Calculations on an ordered monolayer of the alkene C14H28 (Si-H* + R-CH=CH2 → Si-CH2CH2R*, R = dodecyl) on Si(111) with every atop Si site capped by one H atom (coverage 3.13 molecules nm⁻², 2 per surface cell) with rev-vdW-DF2 (remark: not checked against measurements) yield a reaction energy per molecule (from the uncoated surface and the gas, negative if favourable) of -2.28 eV and a reaction energy per area (from the uncoated surface and the gas, negative if favourable) of -7.1 eV/nm².